{"compound": "Bi2NiO6", "space_group": "P312", "method": "r2SCAN+U", "cell volume per atom [A^3/atom]": 12.9}
{"compound": "TmFe2Si2 (thulium iron silicide)", "space_group": "I4/mmm", "method": "DFT-r2SCAN", "cell volume per atom [A^3/atom]": 15.2}